Simulation summary

Compound & Symmetry & Method & Enthalpy of formation [eV atom⁻¹] \\
\hline
CoNiSi$_2$ & P2$_1$ & MACE-MPA-0 (machine-learned potential) & -0.5 \\